Calculated properties

[r²SCAN+rVV10] CaY₂Te₄ [No. 74]: hole mass (along b) = 0.48 m_e, hole mass (along c) = 0.68 m_e, hole mass (along a) = 0.76 m_e